Calculated properties

Crystal; Symmetry; Case; Functional; Density of states within about 0.2 eV of the Fermi level [states/eV per atom]
SnPbSi; P3m1; using the SnGeSi cell parameters; optB88-vdW; 0.194
Au2Cu3; I4/mmm; at 3 GPa; OFR2; 0.288